At the r2SCAN+rVV10 level, Rb2K2PdTe2Cl2 (space group No. 65) shows a formation energy of -1.50 eV per atom.
According to GGA-PBEsol, TiVGeSi3 (space group No. 5) has a calculated band gap of 0.00 eV.
At the r²SCAN level, W3Mo3Al2 (10-10) (space group No. 155) shows a work function of 4.36 eV.
According to GGA-PBEsol, AcRu2Ge2 (001) (space group No. 139) (alt. termination) has a surface energy of 1.34 J/m².
According to GGA-PBEsol, hR24-WB3 has a bulk modulus of 301 GPa.
According to r2SCAN, with faces that a learned potential relaxed and DFT didn't, Na5SrGeSb5(PO4)12 (space group No. 10) (face: (0 0 1)) has a formation energy of a 5 nm particle, from slabs that a learned potential relaxed and DFT didn't of -2.087 eV per atom.
According to the study of a defect (r2SCAN, against HSE06's band edges), a Cl_i center in GaAl3O6 (space group No. 146) has a defect's formation energy in mid-gap, under the growth that favours it of 10.72 eV and a mid-gap cost of interstitial Cl from its element of 9.52 eV.
According to HSE06, NiZrW3O12 (space group R-3) (remark: the magnetic order is undecided) has a largest atomic moment of 1.75 μB, a magnetisation of 0.07 T and a lead of parallel spins over the best other order of 0.0 meV per magnetic atom.
According to r²SCAN, ZnBeO2 (space group Pna21) has a bulk modulus of 183 GPa.
At the r2SCAN+rVV10 level, Pd9S (space group I4/mmm) (no spin) shows a volume of 15.4 Å³ per atom.
At the r²SCAN level, Sc4O5 (space group I4/m) (no spin) shows a shear modulus of 103 GPa and a Young's modulus of 258 GPa.
According to r²SCAN, NiCu2Zn (001) (space group No. 123) (spin polarisation off) has a surface energy of 1.81 J/m².
At the the RPA on parting layers (on PBEsol's orbitals, with r2SCAN+rVV10's spacing and relaxation) level, HfSn2F8 (space group No. 12) shows an exfoliation energy by the RPA of 9.0 meV/Å².
At the r²SCAN level, Er20Ru5RhPt54 (space group No. 79) shows a formation energy of -1.04 eV per atom.
According to r2SCAN+rVV10, SrPb4Bi5Cu5O10Se5 (space group P4/n) has a density of 8.71 g/cm³ and an energy above competing phases of 52 meV/atom.
At the an optimally tuned hybrid (PBE-based) level, MgZnO2 (space group No. 141) shows a tuned share of exact exchange at short range of 28.7 % and a spread of the Wannier function that it's tuned on of 0.88 Å².
At the r²SCAN level, SrO (space group P63/mmc) shows a shear modulus of 53 GPa and a Young's modulus of 133 GPa. Experimentally, SrO (Fm-3m) has a Young's modulus of 142.3 GPa (300 K, Hill average of single-crystal elastic constants). Experimentally, SrO (rock salt, Fm-3m) has a shear modulus of 58.69 GPa (single crystal, 298 K, Hill average from single-crystal constants, ultrasonic pulse).
According to r²SCAN, LaB3O6 (space group No. 15) has a magnetic moment of 0.00 μB per atom.
At the r2SCAN+rVV10 level, the (221) surface of La3BiO (space group Pm-3m) shows a surface energy of 0.98 J/m².
According to r2SCAN+rVV10, LiRhAl2 (space group No. 225) has a density of 5.08 g/cm³, an energy above competing phases of -26 meV/atom, a cohesive energy of 4.46 eV/atom and a states at Fermi level of 0.35 per eV per atom.
According to r²SCAN, L12 NiPt3 (space group No. 221) has a surface energy of the lowest termination of the easiest face of 1.45 J/m², a work function of the lowest termination of the easiest face of 5.62 eV and a share of Pt in the easiest face as seen from above of 100 %.
According to r²SCAN, Ni5SiBi (space group No. 139) (remark: the magnetic order is undecided) has a magnetic moment of 0.09 μB per atom.
At the r²SCAN level, AgMnSn6O16 (space group No. 47) shows a density of 6.66 g/cm³, an energy above competing phases of 102 meV/atom, a cohesive energy of 4.53 eV/atom and a states at Fermi level of 0.11 per eV per atom.
At the r²SCAN level, Zr30In4BCBi18 (10-10) (space group No. 157) shows a surface energy of 0.93 J/m².
At the r²SCAN level, Sr2PbBi2Si3O12 (space group P21/m) shows a density of 6.17 g/cm³ and a cohesive energy of 5.51 eV/atom.
According to r2SCAN+rVV10, Cs2MgCd2Te4 (001) (space group No. 72) (remark: may be polar) has a surface energy of 0.74 J/m².
At the HSEsol level, LaCu16Ga8Al7Te32 (space group No. 1) (spin polarisation off) shows a calculated band gap of 1.49 eV.
At the the study of adsorption in HSE06+D4 (starting from r2SCAN's structures) level, Sm2ZrS5 (001) (space group No. 62) shows an adsorption energy of CO by HSE06+D4 of -0.54 eV.
According to r²SCAN, Tl3Zr6N4 (space group P63/mmc) has a density of 9.35 g/cm³, an energy above competing phases of 82 meV/atom, a cohesive energy of 5.79 eV/atom and a states at Fermi level of 0.55 per eV per atom.
According to r²SCAN, Ni7Ge3 (space group No. 15) has a density of 9.10 g/cm³, an energy above competing phases of 40 meV/atom, a cohesive energy of 4.64 eV/atom and a states at Fermi level of 0.35 per eV per atom.
According to r2SCAN+rVV10, LiBaGa3N4 (space group No. 84) has a volume of 12.7 Å³ per atom.
At the HSE06 level, ThP2S6 (space group P42/m) shows a formation energy of -0.97 eV per atom.